Computed values

DFT-PBEsol gives Ag6InSn in P4/mmm ((001) biaxial strain, ε = -3%) (remark: doubtful) an energy relative to the unstrained cell of 8.709 meV/atom.
PET-OMat-S (machine-learned potential) gives Hf4ZnSn in C2/m ((001) biaxial strain, ε = +3%) an energy relative to the unstrained cell of 18.12 meV/atom and a mean in-plane stress, positive in tension of 4.496 GPa.